Simulation summary

When a Zn atom (bonded to 5 O; 3.87 Å from the defect) at an O vacancy holding one H (charge +1; as H on metal; the missing O was bonded to 2 In and 1 Ga; nearest metals Ga at 1.9 Å, In at 2.1 Å, In at 2.5 Å, Ga at 3.5 Å and In at 3.5 Å) in amorphous InGaZnO4 (cooled at 270 K/ps) is calculated with DFT-r2SCAN (remark: not checked against measurements; a learned potential made the glass; without the cell's charged background, about 0.2 eV higher per unit of positive charge; with the core hole its sign may differ), the Zn 1s binding energy shift in the initial-state approximation, relative to the Zn mean in the pristine film is 0.29 eV and the defect-induced initial-state shift in the Zn 1s binding energy of the same atom is 0.03 eV.
We ran DFT-r2SCAN on a Zn atom (bonded to 4 O; 3.42 Å from the defect) at an O vacancy (charge 0; the missing O was bonded to 2 Ga and 1 Zn; nearest metals Ga at 1.4 Å, Ga at 1.4 Å, Zn at 2.1 Å, In at 3.1 Å and Zn at 3.2 Å) in amorphous indium gallium zinc oxide with an atomic ratio of In:Ga:Zn = 1:1:2 (remark: not checked against measurements; a learned potential made the glass; with the core hole its sign may differ) and found that its Zn 1s binding energy shift in the initial-state approximation, relative to the Zn mean in the pristine film is -0.04 eV and its defect-induced initial-state shift in the Zn 1s binding energy of the same atom is -0.02 eV.
When a Zn atom (with a share of the trapped electrons; neighbours O at 2.00, 2.03 and 2.10 Å; nearest metal Zn at 2.52 Å; 2.41 Å from the defect) at interstitial H (charge -1; as a hydroxyl; nearest metals Zn at 2.2 Å, Zn at 2.4 Å, Zn at 2.4 Å, Zn at 2.4 Å and Zn at 2.4 Å) in a-InZnO (In:Zn = 1:3) is calculated with DFT-r2SCAN (remark: not checked against measurements; a learned potential made the glass; it may ionize in a larger cell; metals trap two of the electrons, and in HSE06 such forms are almost never as stable as charge +1; without the cell's charged background, about 0.2 eV higher per unit of positive charge; with the core hole its sign may differ), the Zn 1s binding energy shift in the initial-state approximation, relative to the Zn mean in the pristine film is 0.81 eV and the defect-induced initial-state shift in the Zn 1s binding energy of the same atom is 0.51 eV.
We ran DFT-r2SCAN on a Zn atom (neighbours O at 1.85, 1.89 and 1.95 Å; nearest metal Zn at 2.57 Å; 2.62 Å from the defect) at an O vacancy (charge +2; the missing O was bonded to 1 Ga and 3 Zn; nearest metals Zn at 2.1 Å, Ga at 2.3 Å, Zn at 2.5 Å, Zn at 2.6 Å and Zn at 3.1 Å) in amorphous indium gallium zinc oxide with an atomic ratio of In:Ga:Zn = 1:3:6 (remark: not checked against measurements; a learned potential made the glass; includes a lasting rearrangement of the glass; without the cell's charged background, about 0.2 eV higher per unit of positive charge; with the core hole its sign may differ) and found that its Zn 1s binding energy shift in the initial-state approximation, relative to the Zn mean in the pristine film is 0.65 eV and its defect-induced initial-state shift in the Zn 1s binding energy of the same atom is 0.57 eV.